First-principles data

gaseous FeH(CO)3⁻ (anion of: tricarbonylhydridoiron) was studied in ωB97M-V//ωB97X-D3(BJ) (remark: a ground state's spin is unsure), where its spin degeneracy of the electronic ground state equals 3.